Ta4CoSi (P4/mbm) was studied in r2SCAN, where its bulk modulus K equals 232 GPa.
pyroxmangite (MnSiO3) was studied in r²SCAN+U, where its bulk modulus K equals 99 GPa. Experiment gives MnSiO3 (clinopyroxene P21/c) a bulk modulus of 102 GPa.